[PBEsol on HSE06 geometries] monoclinic ZrO₂ [P2₁/c], niobium–germanium complex (Nb_Zr–Ge_Zr), charge -2, spin 1/2, about C1 symmetry, nucleus: Zr with 7 O at 2.05 to 2.28 Å, 3.42 Å from the atom with the most spin (remark: not checked against measurements): ⁹¹Zr quadrupole coupling constant CQ = -22.0 MHz
[r2SCAN on HSE06 geometries] Hf1 O4 Zr1 [Pc], tungsten–aluminum complex (W_Hf–Al_Hf), polar orthorhombic phase, Hf and Zr in alternate (001) planes, charge -1, spin 1, about C1 symmetry, nucleus: Zr with 7 O at 2.09 to 2.29 Å, 3.38 Å from the atom with the most spin (remark: not checked against measurements): ⁹¹Zr quadrupole coupling constant CQ = 30.1 MHz